Calculations on ZnGeTeO₆ [P312] with r²SCAN yield an electron eff. mass (ab plane) of 0.28 mₑ and an effective mass of electrons along the crystallographic c axis of 0.33 mₑ. With r²SCAN, we obtain for Cs₂RbKV₂O₇ [C2/m] an electron effective mass along b of 3.1 mₑ, an electron effective mass m* parallel to the reciprocal axis a* of 3.5 mₑ and an effective mass of electrons along the crystallographic c axis of 9.4 mₑ. With r2SCAN+U+rVV10, we obtain for TlBiCoCl₆ [P312] an electron eff. mass (ab plane) of 20 mₑ and an effective mass of electrons along the crystallographic c axis of 37 mₑ. With r2SCAN+U, we obtain for CoWO₃F₂ [Cmcm] an effective electron mass in the a direction of 0.99 mₑ, an effective mass of electrons along the crystallographic c axis of 4.2 mₑ and an electron effective mass along b of 6.9 mₑ. Calculations on MgNiF₄ [I4₁md] with r2SCAN+U yield an electron eff. mass (ab plane) of 4.3 mₑ and an effective mass of electrons along the crystallographic c axis of 6.2 mₑ. With r²SCAN, we obtain for Tl₂UF₈ [I4/mmm] an electron eff. mass (ab plane) of 47 mₑ and an effective mass of electrons along the crystallographic c axis of 24 mₑ. Calculations on AgCu2ThCl8 [P-1] with r2SCAN+rVV10 yield an electron effective mass at 9° from the b axis of 7.8 mₑ and an electron effective mass along an axis tilted 16 degrees from [101] of 17 mₑ. With r2SCAN+rVV10, we obtain for Rb3Ce2YS6 [C2/m] a conduction-band effective mass at 3° from the normal to the (001) plane of 0.98 mₑ, a m_e* at 3° from a of 1.2 mₑ and an electron effective mass along b of 1.2 mₑ. With r²SCAN, we obtain for BaGaF₅ [P2₁] a m_e* at 3° from a of 0.54 mₑ, a conduction-band effective mass at 3° from the normal to the (001) plane of 0.57 mₑ and an electron effective mass along b of 0.58 mₑ. With r2SCAN+rVV10, we obtain for KTl₂Sn₂Br₇ [Imm2] an effective mass of electrons along the crystallographic c axis of 0.34 mₑ, an effective electron mass in the a direction of 1.2 mₑ and an electron effective mass along b of 11 mₑ. Calculations on Mg₂Cr₂O₇ [C2/m] with r2SCAN+U yield an electron effective mass along an axis tilted 20 degrees from [101̄] of 1.3 mₑ, an electron effective mass along b of 2.8 mₑ and an electron effective mass along an axis tilted 8 degrees from [101] of 11 mₑ. With r2SCAN+U, we obtain for Ca₂Fe₂₂O₃₃ [P1] an effective electron mass in the a direction of 1.2 mₑ and a m_e* at 5° from the (010) plane normal of 8.9 mₑ. Calculations on Na₃UNp₂S₆ [C2/m] with r²SCAN yield an effective electron mass in the a direction of 0.38 mₑ, an electron effective mass along b of 0.80 mₑ and an electron effective mass perpendicular to the ab plane of 0.84 mₑ. With r²SCAN, we obtain for Ta₂NiRuSn₂ [I4̄2d] an electron eff. mass (ab plane) of 0.62 mₑ and an effective mass of electrons along the crystallographic c axis of 1.3 mₑ. With r²SCAN, we obtain for ZnAl2Se3S [P1] an electron effective mass along an axis tilted 3 degrees from [110] of 0.20 mₑ, an electron effective mass along an axis tilted 8 degrees from [11̄0] of 0.25 mₑ and a conduction-band effective mass at 8° from the normal to the (001) plane of 0.39 mₑ. Calculations on GdBiCu₂O₂S₂ [P4mm] with r²SCAN yield an electron eff. mass (ab plane) of 0.23 mₑ and an effective mass of electrons along the crystallographic c axis of 0.71 mₑ. With r2SCAN+rVV10, we obtain for C₁₁H₁₃ClN₂O₂ [P2₁] an effective electron mass in the a direction of 1.1 mₑ and an electron effective mass along b of 1.7 mₑ. Calculations on MnO(PO₄) [C2/c] with r2SCAN+U yield an electron effective mass along [101] of 1.3 mₑ, an electron effective mass along [101̄] of 17 mₑ and an electron effective mass along b of 50 mₑ. Calculations on CsMnS₂ [C2/c] with r2SCAN+rVV10 yield an effective electron mass at 12° to the c direction of 0.56 mₑ, an electron eff. mass (12° off the (100) normal) of 1.9 mₑ and an electron effective mass along b of 3.6 mₑ. With r²SCAN, we obtain for Ca4CuP3 [P63/mmc] an electron eff. mass (ab plane) of 1.8 mₑ and an effective mass of electrons along the crystallographic c axis of 2.0 mₑ. Calculations on Ba₂In₂Si₃O₁₀S [Pca2₁] with r²SCAN yield an electron effective mass along b of 0.38 mₑ, an effective electron mass in the a direction of 0.51 mₑ and an effective mass of electrons along the crystallographic c axis of 0.54 mₑ. Calculations on Ag₂Cr₂SnS₆ [C2/m] with r²SCAN yield an effective electron mass at 15° to the c direction of 2.6 mₑ, an electron effective mass along b of 2.6 mₑ and an electron eff. mass (15° off the (100) normal) of 4.7 mₑ. Calculations on K₃AmO₄ [P2/c] with r²SCAN yield an effective electron mass at 5° to the c direction of 2.4 mₑ and an electron eff. mass (5° off the (100) normal) of 14 mₑ. Calculations on Pb2(BO3)Br [P321] with r²SCAN yield an electron eff. mass (ab plane) of 1.0 mₑ and an effective mass of electrons along the crystallographic c axis of 0.69 mₑ.